Simulation summary

crystal  space group  case  method  remark  substitution energy E_sub [eV]
InScGa2O6  No. 146  Ge_Sc, on 1 of 4 sublattice sites  PBEsol  -  6.29
α-Si3N4  P31c  Ga substituting for Si (site 2 of 2), 1 in 12  WC  doubtful: it includes the strain energy of another functional's geometry  3.70